Simulation summary

HSE12 predicts that a CaLiSb(001) slab (No. 62) (16.4 Å film) has an E_vac − E_VBM of 2.92 eV.

r2SCAN+SOC predicts that AlGa₄P₃As₂ (No. 160) (remark: doubtful) has an average electron effective mass of 0.20 m_0.

HSE predicts that the Nbᵢ× defect in NbYO₄ (No. 13) (24-atom cell, from the pure elements) has an energy of formation of 3.17 eV.

PET-MAD-S 1.6 (machine-learned potential) predicts that the V_Se× defect in CdAuCsSe₂ (No. 12) (30-atom cell, from the pure elements) has an energy of formation of 1.98 eV.